Computed values

Calculations on hole carriers in Ga2ZnSe4 in P-42m, #111 with r2SCAN with spin–orbit coupling yield a thermopower S with 1e+18 carriers/cm³ at 600 K of 680 μV K⁻¹, a thermopower S with 1e+19 carriers/cm³ at 600 K of 483 μV K⁻¹, a thermopower S with 1e+20 carriers/cm³ at 600 K of 292 μV K⁻¹ and a thermopower S with 1e+21 carriers/cm³ at 600 K of 134 μV K⁻¹.
Calculations on hole carriers in GeP2Se6 in R3, #146 with HSE06 with spin–orbit coupling yield a thermopower S with 1e+18 carriers/cm³ at 600 K of 766 μV K⁻¹, a thermopower S with 1e+19 carriers/cm³ at 600 K of 568 μV K⁻¹, a thermopower S with 1e+20 carriers/cm³ at 600 K of 370 μV K⁻¹ and a thermopower S with 1e+21 carriers/cm³ at 600 K of 182 μV K⁻¹.
Calculations on negative charge carriers (e⁻) in double perovskite InBa2SbO6 with HSE06 with spin–orbit coupling yield a thermopower S with 1e+18 carriers/cm³ at 600 K of -389 μV K⁻¹, a thermopower S with 1e+19 carriers/cm³ at 600 K of -200 μV K⁻¹ and a thermopower S with 1e+20 carriers/cm³ at 600 K of -63 μV K⁻¹.
With r2SCAN with spin–orbit coupling, we obtain for hole carriers in VTa9O25 in I-4, #82 (remark: The holes are so heavy that they may hop rather than move in bands, which the calculation assumes) a thermopower S with 1e+18 carriers/cm³ at 600 K of 782 μV K⁻¹, a thermopower S with 1e+19 carriers/cm³ at 600 K of 584 μV K⁻¹, a thermopower S with 1e+20 carriers/cm³ at 600 K of 387 μV K⁻¹ and a thermopower S with 1e+21 carriers/cm³ at 600 K of 199 μV K⁻¹.
Calculations on negative charge carriers (e⁻) in BiLaO2Te in I4mm, #107 with HSE06 with spin–orbit coupling yield a thermopower S with 1e+18 carriers/cm³ at 600 K of -457 μV K⁻¹, a thermopower S with 1e+19 carriers/cm³ at 600 K of -269 μV K⁻¹, a thermopower S with 1e+20 carriers/cm³ at 600 K of -147 μV K⁻¹ and a thermopower S with 1e+21 carriers/cm³ at 600 K of -65 μV K⁻¹.
With r2SCAN with spin–orbit coupling, we obtain for hole carriers in NbP2 in C2/m, #12 (remark: The undoped crystal's own electrons and holes change the coefficient by 10 μV/K or more up to 10²⁰ per cm³ at 300 K, up to 10²¹ at 600 K and up to 10²¹ at 900 K, and the second set's often at heavier doping and lower temperature too. Those values, of which some even have their sign reversed, hang on the overlap, and on giving electrons and holes the same relaxation time. r2SCAN can close a real gap. HSE06 gives these bands no gap) a thermopower S with 1e+18 carriers/cm³ at 600 K of 14 μV K⁻¹, a thermopower S with 1e+19 carriers/cm³ at 600 K of 17 μV K⁻¹, a thermopower S with 1e+20 carriers/cm³ at 600 K of 38 μV K⁻¹ and a thermopower S with 1e+21 carriers/cm³ at 600 K of 58 μV K⁻¹.
With r2SCAN with spin–orbit coupling, we obtain for negative charge carriers (e⁻) in GaY3O6 in Cmc2_1, #36 a thermopower S with 1e+18 carriers/cm³ at 600 K of -492 μV K⁻¹, a thermopower S with 1e+19 carriers/cm³ at 600 K of -296 μV K⁻¹ and a thermopower S with 1e+20 carriers/cm³ at 600 K of -123 μV K⁻¹.
Calculations on electrons in In2F3 in C2/m with HSE06 with spin–orbit coupling yield a thermopower S with 1e+18 carriers/cm³ at 600 K of -528 μV K⁻¹, a thermopower S with 1e+19 carriers/cm³ at 600 K of -331 μV K⁻¹, a thermopower S with 1e+20 carriers/cm³ at 600 K of -153 μV K⁻¹ and a thermopower S with 1e+21 carriers/cm³ at 600 K of -47 μV K⁻¹.
With r2SCAN with spin–orbit coupling, we obtain for negative charge carriers (e⁻) in As2S5 in Fdd2, #43 a thermopower S with 1e+18 carriers/cm³ at 600 K of -664 μV K⁻¹, a thermopower S with 1e+19 carriers/cm³ at 600 K of -466 μV K⁻¹, a thermopower S with 1e+20 carriers/cm³ at 600 K of -271 μV K⁻¹ and a thermopower S with 1e+21 carriers/cm³ at 600 K of -97 μV K⁻¹.
Calculations on hole carriers in Hf3GeO8 in I-42m, #121 with r2SCAN with spin–orbit coupling yield a thermopower S with 1e+18 carriers/cm³ at 600 K of 809 μV K⁻¹, a thermopower S with 1e+19 carriers/cm³ at 600 K of 611 μV K⁻¹, a thermopower S with 1e+20 carriers/cm³ at 600 K of 414 μV K⁻¹ and a thermopower S with 1e+21 carriers/cm³ at 600 K of 228 μV K⁻¹.
Calculations on negative charge carriers (e⁻) in Ba5B4O10F2 in C2/c, #15 with r2SCAN with spin–orbit coupling yield a thermopower S with 1e+18 carriers/cm³ at 600 K of -632 μV K⁻¹, a thermopower S with 1e+19 carriers/cm³ at 600 K of -435 μV K⁻¹, a thermopower S with 1e+20 carriers/cm³ at 600 K of -243 μV K⁻¹ and a thermopower S with 1e+21 carriers/cm³ at 600 K of -59 μV K⁻¹.
Calculations on hole carriers in SnAgLa3S7 in P6_3, #173 with HSE06 with spin–orbit coupling yield a thermopower S with 1e+18 carriers/cm³ at 600 K of 662 μV K⁻¹, a thermopower S with 1e+19 carriers/cm³ at 600 K of 464 μV K⁻¹, a thermopower S with 1e+20 carriers/cm³ at 600 K of 272 μV K⁻¹ and a thermopower S with 1e+21 carriers/cm³ at 600 K of 102 μV K⁻¹.
Calculations on negative charge carriers (e⁻) in ZrInCuS3 in Cmcm, #63 with r2SCAN with spin–orbit coupling (remark: The undoped crystal's own electrons and holes change the coefficient by 10 μV/K or more up to 10¹⁸ per cm³ at 600 K and up to 10¹⁹ at 900 K, and the second set's often at heavier doping and lower temperature too. Those values hang on the gap, and on giving electrons and holes the same relaxation time. r2SCAN usually makes a gap too narrow. HSE06 gives these bands a gap of 1.14 eV) yield a thermopower S with 1e+18 carriers/cm³ at 600 K of -635 μV K⁻¹, a thermopower S with 1e+19 carriers/cm³ at 600 K of -472 μV K⁻¹, a thermopower S with 1e+20 carriers/cm³ at 600 K of -278 μV K⁻¹ and a thermopower S with 1e+21 carriers/cm³ at 600 K of -97 μV K⁻¹.
Calculations on negative charge carriers (e⁻) in AlBiBa2O6 in Fm-3m, #225 with r2SCAN with spin–orbit coupling (remark: The undoped crystal's own electrons and holes change the coefficient by 10 μV/K or more up to 10¹⁸ per cm³ at 600 K and up to 10¹⁹ at 900 K, and the second set's often at heavier doping and lower temperature too. Those values hang on the gap, and on giving electrons and holes the same relaxation time. r2SCAN usually makes a gap too narrow. HSE06 gives these bands a gap of 1.24 eV) yield a thermopower S with 1e+18 carriers/cm³ at 600 K of -182 μV K⁻¹, a thermopower S with 1e+19 carriers/cm³ at 600 K of -154 μV K⁻¹ and a thermopower S with 1e+20 carriers/cm³ at 600 K of -55 μV K⁻¹.
Calculations on negative charge carriers (e⁻) in Hg4Pt in Im-3m, #229 with r2SCAN with spin–orbit coupling (remark: The undoped crystal's own electrons and holes change the coefficient by 10 μV/K or more up to 10²¹ per cm³ at 300 K, up to 10²¹ at 600 K and up to 10²¹ at 900 K, and the second set's often at heavier doping and lower temperature too. Those values, of which some even have their sign reversed, hang on the overlap, and on giving electrons and holes the same relaxation time. HSE06 gives these bands no gap) yield a thermopower S with 1e+18 carriers/cm³ at 600 K of 32 μV K⁻¹, a thermopower S with 1e+19 carriers/cm³ at 600 K of 32 μV K⁻¹, a thermopower S with 1e+20 carriers/cm³ at 600 K of 33 μV K⁻¹ and a thermopower S with 1e+21 carriers/cm³ at 600 K of 18 μV K⁻¹.
Calculations on electrons in Zn3GaB6PO12 in R3m with HSE06 with spin–orbit coupling yield a thermopower S with 1e+18 carriers/cm³ at 600 K of -519 μV K⁻¹, a thermopower S with 1e+19 carriers/cm³ at 600 K of -323 μV K⁻¹, a thermopower S with 1e+20 carriers/cm³ at 600 K of -147 μV K⁻¹ and a thermopower S with 1e+21 carriers/cm³ at 600 K of -63 μV K⁻¹.
Calculations on hole carriers in Ga3AsSe3 in Cm, #8 with r2SCAN with spin–orbit coupling (remark: The undoped crystal's own electrons and holes change the coefficient by 10 μV/K or more up to 10¹⁸ per cm³ at 900 K, and the second set's often at heavier doping and lower temperature too. Those values hang on the gap, and on giving electrons and holes the same relaxation time. r2SCAN usually makes a gap too narrow. HSE06 gives these bands a gap of 1.31 eV) yield a thermopower S with 1e+18 carriers/cm³ at 600 K of 653 μV K⁻¹, a thermopower S with 1e+19 carriers/cm³ at 600 K of 456 μV K⁻¹, a thermopower S with 1e+20 carriers/cm³ at 600 K of 258 μV K⁻¹ and a thermopower S with 1e+21 carriers/cm³ at 600 K of 67 μV K⁻¹.
With r2SCAN with spin–orbit coupling, we obtain for negative charge carriers (e⁻) in CdO in R3m, #160 (remark: The undoped crystal's own electrons and holes change the coefficient by 10 μV/K or more up to 10¹⁸ per cm³ at 300 K, up to 10¹⁸ at 600 K and up to 10¹⁹ at 900 K, and the second set's often at heavier doping and lower temperature too. Those values hang on the gap, and on giving electrons and holes the same relaxation time. r2SCAN usually makes a gap too narrow. HSE06 gives these bands a gap of 1.05 eV) a thermopower S with 1e+18 carriers/cm³ at 600 K of -113 μV K⁻¹ and a thermopower S with 1e+19 carriers/cm³ at 600 K of -104 μV K⁻¹.
Calculations on negative charge carriers (e⁻) in Mo2RuSe4 in P-1, #2 with r2SCAN with spin–orbit coupling (remark: The undoped crystal's own electrons and holes change the coefficient by 10 μV/K or more up to 10¹⁸ per cm³ at 600 K and up to 10¹⁹ at 900 K, and the second set's often at heavier doping and lower temperature too. Those values hang on the gap, and on giving electrons and holes the same relaxation time. r2SCAN usually makes a gap too narrow. HSE06 gives these bands a gap of 0.85 eV) yield a thermopower S with 1e+18 carriers/cm³ at 600 K of -401 μV K⁻¹, a thermopower S with 1e+19 carriers/cm³ at 600 K of -421 μV K⁻¹, a thermopower S with 1e+20 carriers/cm³ at 600 K of -239 μV K⁻¹ and a thermopower S with 1e+21 carriers/cm³ at 600 K of -93 μV K⁻¹.
With HSE06 with spin–orbit coupling, we obtain for hole carriers in alpha-Y2Si2O7 (remark: The holes are so heavy that they may hop rather than move in bands, which the calculation assumes) a thermopower S with 1e+18 carriers/cm³ at 600 K of 765 μV K⁻¹, a thermopower S with 1e+19 carriers/cm³ at 600 K of 566 μV K⁻¹, a thermopower S with 1e+20 carriers/cm³ at 600 K of 368 μV K⁻¹ and a thermopower S with 1e+21 carriers/cm³ at 600 K of 170 μV K⁻¹.
With HSE06 with spin–orbit coupling, we obtain for holes in alpha-GaPO4 in P3121 (remark: The holes are so heavy that they may hop rather than move in bands, which the calculation assumes) a thermopower S with 1e+18 carriers/cm³ at 600 K of 863 μV K⁻¹, a thermopower S with 1e+19 carriers/cm³ at 600 K of 665 μV K⁻¹, a thermopower S with 1e+20 carriers/cm³ at 600 K of 466 μV K⁻¹ and a thermopower S with 1e+21 carriers/cm³ at 600 K of 266 μV K⁻¹.
Calculations on electrons in SnHPO3 in Cc with HSE06 with spin–orbit coupling yield a thermopower S with 1e+18 carriers/cm³ at 600 K of -749 μV K⁻¹, a thermopower S with 1e+19 carriers/cm³ at 600 K of -551 μV K⁻¹, a thermopower S with 1e+20 carriers/cm³ at 600 K of -354 μV K⁻¹ and a thermopower S with 1e+21 carriers/cm³ at 600 K of -165 μV K⁻¹.
With HSE06 with spin–orbit coupling, we obtain for hole carriers in ScKRb2F6 in I4/m, #87 (remark: The holes are so heavy that they may hop rather than move in bands, which the calculation assumes) a thermopower S with 1e+18 carriers/cm³ at 600 K of 911 μV K⁻¹, a thermopower S with 1e+19 carriers/cm³ at 600 K of 712 μV K⁻¹, a thermopower S with 1e+20 carriers/cm³ at 600 K of 514 μV K⁻¹ and a thermopower S with 1e+21 carriers/cm³ at 600 K of 317 μV K⁻¹.
With r2SCAN with spin–orbit coupling, we obtain for hole carriers in C10H12CdN4O4 in P-1, #2 (remark: The holes are so heavy that they may hop rather than move in bands, which the calculation assumes) a thermopower S with 1e+18 carriers/cm³ at 600 K of 850 μV K⁻¹, a thermopower S with 1e+19 carriers/cm³ at 600 K of 652 μV K⁻¹, a thermopower S with 1e+20 carriers/cm³ at 600 K of 454 μV K⁻¹ and a thermopower S with 1e+21 carriers/cm³ at 600 K of 266 μV K⁻¹.